According to PBEsol ΔSCF on r2SCAN+rVV10 geometries, a Mo atom (bonded to 4 Ta of the surface) of reacted MoCl5 (split into Mo (on Ta) and 5 × Cl (on Ta)) on Ta(110) (clean surface) (at a coverage of 0.81/nm²) (remark: its lab check passed, but had no case like this; its calibration, in a metal, may not carry over; other products may be lower; less sure for a transition metal in a compound) has a core-level Mo 3d5/2 binding energy (from the Fermi level, calibrated to one measured line) of 226.75 eV.
At the r2SCAN ΔSCF on r2SCAN+rVV10 geometries level, a surface Mo atom (bonded to H and 10 Mo, and to C of the adsorbate; level with the adsorbate-free surface's top heavy atom; one of 2 alike) beside reacted NiCp2 (split into C10H9Ni (on Mo) and H (on Mo)) on Mo(110) (clean surface) (at a coverage of 0.89/nm²) (remark: its lab check passed, but had no case like this; other products may be lower) shows a core-level Mo 3d5/2 binding energy (from the Fermi level, calibrated to one measured line) of 227.70 eV, a core-level Mo 3d5/2 binding-energy shift (relative to the substrate's own line) of -0.19 eV, an initial-state part of the Mo 3d5/2 shift (relative to the substrate's own line) of -0.12 eV and a final-state (screening) part of the Mo 3d5/2 shift (relative to the substrate's own line) of -0.07 eV.